monoclinic In8PAs3Sb4 [Pm, No. 6], V_Sb⁰ center (site 4 of 4), 32-atom simulation cell, with respect to the elemental phases | r2SCAN+D3(BJ)-ATM | energy of formation 2.53 eV
BaBiO3 [R3], neutral Ba vacancy (site 2 of 2), 30-atom cell, from the pure elements | MACE-MPA-0 (machine-learned potential) | energy of formation 5.91 eV
monoclinic Hg2TeBr3 [P2_1/c, No. 14], Li_i⁰ center, 24-atom simulation cell, with respect to the elemental phases | PBEsol+D3(BJ) (remark: doubtful: it includes the strain energy of another functional's geometry) | energy of formation -1.40 eV
Pt3PdSe8, Pt_Pd⁰ center in a sheet, 48-atom simulation cell, with respect to the elemental phases | HSE06 | energy of formation -0.61 eV
orthorhombic NbCl2I2 [Immm, No. 71], V_I⁰ center (site 2 of 2), 40-atom simulation cell, with respect to the elemental phases | PET-OMat-S+D3(BJ) (machine-learned potential) | energy of formation 1.88 eV
hexagonal ScMn6GaGe5 [P-6m2, No. 187], V_Ge⁰ center (site 1 of 4), 39-atom simulation cell, with respect to the elemental phases | PBEsol | energy of formation 3.38 eV
monoclinic Hg6ZnSe3Te4 [Cm, No. 8], Se_Hg⁰ center (site 5 of 6), 42-atom simulation cell, with respect to the elemental phases | r2SCAN+D4 | energy of formation 1.36 eV
tetragonal CaTi2Ir2 [I4/mmm, No. 139], Ca_Ti⁰ center, 25-atom simulation cell, with respect to the elemental phases | r2SCAN | energy of formation 2.02 eV
monoclinic TaWSi4 [C2/m, No. 12], V_Ta⁰ center, 36-atom simulation cell, with respect to the elemental phases | BLYP (remark: doubtful: it includes the strain energy of another functional's geometry) | energy of formation 2.88 eV
trigonal In5GaN5Sb [P3m1, No. 156], V_N⁰ center (site 4 of 5), 36-atom simulation cell, with respect to the elemental phases | r2SCAN | energy of formation 1.92 eV
Chevrel-phase Mo6BiSe8, V_Mo⁰ center, 30-atom simulation cell, with respect to the elemental phases | r2SCAN+SOC (remark: doubtful: it includes the strain energy of another functional's geometry) | energy of formation 2.09 eV
triclinic Ti2Pd5 [P-1, No. 2], V_Pd⁰ center (next to 9 Pd and 3 Ti), 28-atom simulation cell, Pd-rich chemical potentials | PBEsol | energy of formation 1.88 eV
In9GaSn2 [P4/mmm], neutral Sn-on-In antisite (site 2 of 4), 24-atom cell, from the pure elements | r2SCAN | energy of formation 0.17 eV
monoclinic TiAl7 [C2/m, No. 12], Ti_i⁰ center, 32-atom simulation cell, Al-rich chemical potentials | optB86b-vdW (remark: doubtful: it includes the strain energy of another functional's geometry) | energy of formation 2.71 eV
monoclinic Fr4IrO4 [C2/m, No. 12], V_Fr⁰ center (4-fold site), 36-atom simulation cell, with respect to the elemental phases | r2SCAN+D3(BJ) (remark: not the ground state; doubtful) | energy of formation 1.54 eV
tetragonal MgPd14In [P4/mmm, No. 123], O_i⁰ center, 32-atom simulation cell, with respect to the elemental phases | GAM (remark: doubtful: it includes the strain energy of another functional's geometry) | energy of formation 1.56 eV